gaseous Ni(CO)2(PH3), name: dicarbonyl(phosphine)nickel by binary-encounter-Bethe (BEB) theory on G0W0 levels//ωB97X-D3(BJ) (remark: not checked against measurements) => 8 eV total electron ionisation (EI) cross-section 0.0533 Å², 10 eV total electron ionisation (EI) cross-section 0.653 Å², 12 eV total electron ionisation (EI) cross-section 1.25 Å², 15 eV total electron ionisation (EI) cross-section 2.29 Å², 20 eV total electron ionisation (EI) cross-section 5.13 Å², 30 eV total electron ionisation (EI) cross-section 9.63 Å²
theta-aluminum(III) oxide, pair made of an O vacancy and H at an interstitial site, charge 0, spin 1/2, on the O site with 3 Al at a mean 1.79 Å, about Cs symmetry, nucleus: Al with 1 H at 1.72 Å and 5 O at 1.85 to 2.01 Å, 3.37 Å from the atom with the most spin by r2SCAN on HSE06 geometries (remark: this charge is never the stable one; the isotropic part lacks core polarization) => isotropic ²⁷Al HFCC 241 MHz, ²⁷Al anisotropic hyperfine constant b (A∥ = a + 2b) 13.9 MHz
amorphous In-Ga-O with In:Ga = 1:5, Ga atom (bonded to 4 O; 3.21 Å from the defect) at interstitial H (charge -1; as a hydroxyl; nearest metals Ga at 2.5 Å, Ga at 2.5 Å, Ga at 2.6 Å, Ga at 2.6 Å and Ga at 3.0 Å) by r2SCAN meta-GGA (remark: not checked against measurements; a learned potential made the glass; metals trap two of the electrons, and in HSE06 such forms are almost never as stable as charge +1; without the cell's charged background, about 0.2 eV higher per unit of positive charge; with the core hole its sign may differ) => Ga 1s binding energy shift in the initial-state approximation, relative to the Ga mean in the pristine film -0.19 eV, initial-state Ga 1s core-level binding energy shift relative to the same atom in the defect-free structure 0.06 eV
cyclo[CH₂CH₂CHCHCH]* dissociation to CpH* and H* over Al/Ru-terminated RuAl(110) by rev-vdW-DF2 (remark: not checked against measurements) => surface reaction energy ΔE, each adsorbate in its own cell -0.49 eV
α-cristobalite SiO₂(101) with a single-silanol density of 4.9 nm⁻², band of the twist of CH2 bonded to C and O (mixed with the rock of CH3 bonded to C; 3 modes per cell) at the reacting site after the step O-H* + Hf(OEt)4 → O-Hf(OEt)3* + EtOH, cell covering 1.6 square nanometres by DFT (PBEsol) (remark: not checked against measurements; the product may have lower forms) => out-of-plane IR intensity per cell 0.8 km/mol
calcium difluoride [Fm-3m], pair made of an O atom occupying a F lattice site and an Y atom occupying a Ca lattice site, charge +1, Cs symmetry, local vibrational mode: the only one by RPBE at r2SCAN's lattice (remark: may lie within the host's longitudinal optical band) => harmonic vibrational frequency 457 1/cm
trigonal yttrium oxide fluoride, Re atom occupying an Y lattice site by r2SCAN meta-GGA => shortest Re–O bond length, q = -1 1.97 Å, displacement of Re from the lattice site in charge state -1 0.98 Å, shortest Re–O bond length, q = -2 2.01 Å, displacement of Re from the lattice site in charge state -2 1.13 Å, shortest Re–O bond length, q = -3 2.07 Å, displacement of Re from the lattice site in charge state -3 1.23 Å
O vacancy close to the GaAs(110)/HfO₂ interface, 4.2 Å into the amorphous HfO2 from interface 1, the upper (110) face of GaAs against HfO2, at a site bonded to 4 Hf, Fermi level at the VBM of GaAs, against O2 molecules by HISS (remark: one site in one model; not checked against measurements) => formation energy, charge state -2 10.27 eV
H₃PO₄-induced splitting of the Si–N bond in a water-solvated silicon nitride cluster (SiF₃-NHSiH₃), 4 additional explicit H₂O, etchant at 1 mol L⁻¹, associative reaction path by PBE0-D3(BJ)/SMD//B3LYP-D4 (remark: this method missed its lab check) => relative Gibbs energy of TS1 (Si-O formation, 25 °C, separated reactants taken as zero) 23.1 kJ/mol, relative Gibbs energy of intermediate 1 (adduct, 25 °C, separated reactants = 0) -3.0 kJ/mol, Gibbs energy ΔG of transition state 2 (transfer of hydrogen) relative to the infinitely separated reactants at 25 °C 13.8 kJ/mol, relative free energy at 25 °C of the adduct formed as the second intermediate, with the sum of the isolated reactants set to zero -7.8 kJ/mol, ΔG‡ for Si-O bond formation via TS3 measured from the separated reactants at 25 °C 13.4 kJ/mol, Gibbs energy of the third reaction intermediate (adduct) minus the summed Gibbs energies of the individual reactants at 25 °C -32.5 kJ/mol
3-atom Re nucleus on a Cu(100) substrate, minimum-energy surface-parallel geometry by r2SCAN+rVV10 => shortest Re-Re distance in the cluster 2.28 Å, closest contact with a surface Cu atom 2.49 Å, cluster charge by Bader (QTAIM) partitioning 0.10 e, net spin magnetisation of the cluster by Hirshfeld partitioning 2.5 Bohr magnetons, E_adh, frozen free-cluster reference (positive = bound) 8.90 eV
α-gallium mononitride, pair made of a Si atom occupying a Ga lattice site and a N self-interstitial, charge +1, Cs symmetry, local vibrational mode: the 9th highest of 11, in a phonon gap by r2SCAN meta-GGA (remark: its lab check passed, but had no case like this) => change in harmonic vibrational frequency on ¹⁵N labelling of the ¹⁴N atom of the defect -0.6 1/cm, ²⁸Si→³⁰Si isotope shift of the harmonic frequency for the defect's Si atom -5.4 1/cm
hydroxylated β-Ga₂O₃(010) with 5.8 terminal and 5.8 bridging OH/nm², reaction O-H* + GaI3 → O-GaI2* + HI (first ligand exchange), cell cross-section 1.37 nm² parallel to the surface by transition-state theory on ωB97M-V//r2SCAN+rVV10 (remark: r2SCAN+rVV10 missed its lab check on barriers; a lower path may exist) => common logarithm of the barrier-crossing frequency per free site, in s⁻¹, from the gas at 1 Torr and 400 °C 1.7, log₁₀ of the first-order rate constant for reaction from the adsorbed state, in s⁻¹, at 100 °C -6.9, log₁₀ of the first-order rate constant for reaction from the adsorbed state, in s⁻¹, at 200 °C -2.8, log₁₀ of the first-order rate constant for reaction from the adsorbed state, in s⁻¹, at 300 °C -0.1, log₁₀ of the first-order rate constant for reaction from the adsorbed state, in s⁻¹, at 400 °C 1.8
monoclinic zirconium(IV) oxide [P2₁/c], Ni atom occupying a Zr lattice site, spin magnetic moments of 1 and 2 μB in charge states -1 and -2, respectively by DD-r2SCAN (remark: such values missed their lab check) => vertical emission energy for recombination of a conduction band electron with the defect in charge state -1 3.20 eV, vertical optical transition energy for electron ionization at q = -2 5.44 eV
Sn-O scission by HOAc (aqueous, SnO₂ modeled as the cluster Sn(OH)₃-OSn(OH)₃), explicit solvation by 3 further H2O, 1 mol dm⁻³ etchant, mechanism in which the metal first coordinates the new ligand by ωB97M-V/SMD//B3LYP-D4 (remark: this method missed its lab check; includes the metal's uptake of water; the metal may hold too few waters; forms with a further bridge, which can be much lower, were left out) => electronic energy change on forming the reactant complex from the isolated reactants -160.6 kJ/mol, ΔE_elec of TS1 (Sn-O formation) vs. separated reactants -150.3 kJ/mol, electronic energy of TS2 (Sn-O bond cleavage and H transfer) relative to the separated reactants -140.1 kJ/mol, electronic energy change from the isolated reactants to the product complex -166.1 kJ/mol
near-interface N dangling bond back-bonded to two Si for Si₃N₄ on polar GaN faces, interface 2 between GaN (N face, (000-1)) and amorphous Si₃N₄, 1.8 Å into the Si₃N₄ by HISS (remark: one site in one model; the same calculation in HSE06 missed its lab check) => defect transition level (0/-1) above E_V of GaN 1.85 eV
LaCl₃ (10-10), reaction La(CF3COO)2* + Cl* → La vacancy + LaCl(CF3COO)2(g) at a top La atom (originally bonded to 8 Cl), simulation cell with a 1.96 nm² cross-section parallel to the surface by ωB97M-V//r2SCAN+rVV10 (remark: not checked against measurements) => etch product desorption energy 5.57 eV
bixbyite In2O3 [Ia-3], Ga on In's site next to N on O's site, charge +2, spin 1/2, on the In site with 6 O at a mean 2.19 Å, about C1 symmetry, nucleus: In with 5 O at 2.16 to 2.18 Å and 1 N at 2.54 Å, 2.54 Å from the atom with the most spin by DD-PBE0 on HSE06 geometries => quadrupolar coupling constant C_Q of ¹¹⁵In 167 MHz, Voronoi atomic spin population ρ -0.002 electrons
Al/Ta co-substituted Pca2₁ Hf₀.₅Zr₀.₅O₂ (Al on 6.25% of cation sites, Ta on 6.25% of cation sites), (001) film, 0% biaxial strain, Hf₁₄Zr₁₄Al₂Ta₂O₆₄ SQS cell, homogeneous polarization switching with polar and spacer layers interchanged by r2SCAN+rVV10 (remark: not checked against measurements) => transition-state energy for polarization switching, relative to the initial polar state 47.7 meV per formula unit, energy difference between the reversed and initial states at fixed dopant positions 10.2 meV per formula unit, half the switched polarization along c 48.0 μC/cm²
CuAu-I ordered InGaAs₂ [P-4m2], pair made of a S atom occupying an As lattice site and an In vacancy, q = -2, mostly random alloy modeled by alternating In/Ga (001) layers by r2SCAN meta-GGA (remark: such values missed their lab check, which had only other elements; one k-point can split like atoms by about 0.3 eV) => Ga 2p binding-energy shift from the defect-free crystal in the initial-state approximation (average of 2 atoms 3.1 Å from the defect center) -0.09 eV, initial-state ΔBE(In 3d) vs. defect-free crystal (single atom at r = 3.1 Å from defect center) 0.01 eV, Ga 2p binding-energy shift from the defect-free crystal in the initial-state approximation (average of 2 atoms 4.2 Å from the defect center) -0.55 eV, In 3d binding-energy shift from the defect-free crystal in the initial-state approximation (average of 2 atoms 4.2 Å from the defect center) -0.51 eV, initial-state ΔBE(Ga 2p) vs. defect-free crystal (single atom at r = 4.3 Å from defect center) -0.56 eV, initial-state ΔBE(Ga 2p) vs. defect-free crystal (single atom at r = 4.4 Å from defect center) -0.58 eV
amorphous Ga-Zn-O with Ga:Zn = 1:2, O atom (bonded to 3 Ga; 2.34 Å from the defect) at an O vacancy holding one H (charge +1; as H on metal; the missing O was bonded to 2 Ga and 1 Zn; nearest metals Ga at 2.1 Å, Zn at 2.3 Å, Ga at 2.4 Å, Ga at 3.0 Å and Zn at 3.2 Å) by r2SCAN meta-GGA (remark: not checked against measurements; a learned potential made the glass; includes a lasting rearrangement of the glass; without the cell's charged background, about 0.2 eV higher per unit of positive charge; with the core hole its sign may differ) => O 1s binding energy shift in the initial-state approximation, relative to the O mean in the pristine film 0.82 eV, initial-state O 1s core-level binding energy shift relative to the same atom in the defect-free structure 0.73 eV
amorphous In-Zn-O with In:Zn = 2:1, Zn atom (bonded to 3 O and 1 H; to 4 O without the defect; 1.72 Å from the defect) at an O vacancy holding one H (charge +1; as H on metal; the missing O was bonded to 2 In and 2 Zn; nearest metals Zn at 1.8 Å, Zn at 2.0 Å, In at 2.1 Å, In at 3.0 Å and In at 3.7 Å) by r2SCAN meta-GGA (remark: not checked against measurements; a learned potential made the glass; includes a lasting rearrangement of the glass; without the cell's charged background, about 0.2 eV higher per unit of positive charge; with the core hole its sign may differ) => Zn 1s binding energy shift in the initial-state approximation, relative to the Zn mean in the pristine film 0.81 eV, initial-state Zn 1s core-level binding energy shift relative to the same atom in the defect-free structure 0.79 eV
periodic bulk crystal of SnF₄ [I4/mmm], etch reaction SnF4(s) + 2 H(Me2amd)(g) → SnF2(Me2amd)2(g) + 2 HF(g) (Me2amd = N,N'-dimethylacetamidinate) by r2SCAN+rVV10 => net reaction energy per atom removed 1.38 eV
t-phase Hf₀.₂₅Zr₀.₇₅O₂ (P42/nmc) with 6.25% Gd (cation-site basis) and 1.56% compensating O vacancies (O-site basis), cell and ions relaxed to zero stress, single Zr₂₃Hf₇Gd₂O₆₃ SQS cell by r2SCAN meta-GGA (remark: the same calculation in r2SCAN+rVV10 missed its lab check) => energy difference from the polar Pca2_1 phase, E − E(Pca2_1) 12.1 meV per formula unit
InAlP₂ [P-4m2], Cu at an interstitial site, μ_i = μ_i(pure element) for every species by r2SCAN with HSE06 band edges (remark: a lower state may be missing; not checked against measurements) => formation energy ΔE_f with the Fermi level at the center of the bandgap 1.12 eV, lowest-formation-energy charge state at midgap 1 e